Simulation summary

HSE06 ΔSCF on r²SCAN geometries predicts that a Ga atom (with a share of the trapped electrons; neighbours O at 1.88 and 1.90 Å; H at 1.79 Å; nearest metal Zn at 2.32 Å; 1.4 Å from the defect) at an O vacancy holding one H (charge -1; as H on metal; the missing O was bonded to 2 Ga and 1 Zn; nearest metals Ga at 1.4 Å, Zn at 1.8 Å, Ga at 2.2 Å, Ga at 3.1 Å and Ga at 3.2 Å) in a-GaZnO (Ga:Zn = 2:1) (remark: not checked against measurements; a learned potential made the glass; metals trap two of the electrons; without the cell's charged background, about 0.2 eV higher per unit of positive charge) has a core-level Ga 2p binding-energy shift (relative to its element's mean in the defect-free film) of -0.19 eV.